Simulation summary

We ran r²SCAN+rVV10 on Cs3Eu2Cl7 (space group I4/mmm, No. 139) and found that its other spins edge below the valence band top is 4.60 eV and its other spins edge above the conduction band bottom is 0.06 eV.